First-principles data

1. NaAu3HfTe4 (#215): SevenNet-0 (machine-learned potential) (remark: without LO-TO splitting) highest Γ-point phonon frequency 170 1/cm
2. HgMg3STe3 (#160): HSE06 theoretical Eg (direct) 1.299 eV
3. In4GaP4As (#119): GFN1-xTB (tight binding) bulk modulus B0 67 GPa
4. CuInSnTe4 (#74): TASK theoretical energy gap 0.00 eV
5. Sn3S2Se2Te2 (P-3m1), P3m1 order with 17% unlike pairs: rev-vdW-DF2 cell volume per atom 26.9 Å³/atom
6. Ruddlesden-Popper Sr2SnO4 (I4/mmm), -1% uniaxial strain along [110]: rigid-ion Morse (force field) cell volume per atom 15.0 Å³/atom
7. NiRuCu3 (#44): SevenNet-l3i5 (machine-learned potential) formation enthalpy 0.10 eV atom⁻¹
8. high-temperature BaSiO3, (001) in-plane biaxial strain of -2.4%: HSE06 theoretical energy gap 6.48 eV
9. AgCuHgGeSe4 (#40), under uniaxial strain of -2.4% in the [100] direction: r2SCAN longest center-to-vertex distance in the Hg coordination polyhedron 2.715 Å, mean transverse strain ε_trans 1.139 %
10. HgO (#221), at the lattice parameters of CdO: HSE06 theoretical energy gap 0.00 eV [experiment: unstrained HgO (Pnma): band gap 2.2 eV]
11. Co2Pt3Ni2 (#107), +2.4% uniaxial deformation along [110], cell otherwise fixed: SOGGA total magnetic moment per atom 0.86 μ_B/atom
12. ZnY2SiN4 (#121): SevenNet-0 (machine-learned potential) (remark: without LO-TO splitting) highest Γ-point phonon frequency 696 1/cm